DFT results

Within DFT (r2SCAN), YLuAl2O6 (space group P-3m1) (+2% uniaxial strain along [1-100], other dimensions held) is found to have an electron band mass of 0.39 m_0.
A sheet of B2NSb was studied in DFT (LDA), where its electron affinity χ equals 4.65 eV.
Within DFT-PBEsol, ordered Cs0.5K0.5ZnBi (space group P-3m1, No. 164) is found to have a B_0 of 23 GPa.
Within PET-OMAD-S (machine-learned potential), HfNb3O8 (space group R-3m, No. 166) ((0001) biaxial strain, ε = -2%) is found to have a strain energy of 8.730 meV/atom and an average in-plane stress (tensile positive) of -7.122 GPa.